First-principles data

Na2LiScCl6 (R3), neutral Sc vacancy, 40-atom cell by mBJ → net spin moment of the cell 3 μB, largest spin moment on one atom 0.523 μB
monoclinic ordered Cd0.125Zn0.875S (#6), As replacing S (site 6 of 8), sublattice concentration 1/16 by DFT (PBEsol) (remark: doubtful) → net spin moment of the cell 0.333 μB, largest spin moment on one atom 0.096 μB
triclinic InGa6As4Sb3 (#1), neutral Sb-on-Ga antisite defect (site 2 of 6), 28-atom supercell by vdW-DF2 (remark: doubtful) → net spin moment of the cell 0.220 μB, largest spin moment on one atom 0.031 μB
alpha-silicon nitride, Au replacing Si (site 2 of 2), sublattice concentration 1/12 by rVV10 (remark: doubtful) → net spin moment of the cell 0.499 μB, largest spin moment on one atom 0.092 μB